compound & space group & functional & result \\
\hline
intermetallic Sc3CoRh2 & P-3m1, No. 164 & r2SCAN & average Sc Bader charge 1.53 e; average Co Bader charge -1.05 e; average Rh Bader charge -1.77 e \\
C6H4Cl2N2O2 & P21/c & r²SCAN + SOC & E_g (r2SCAN+SOC) 1.81 eV \\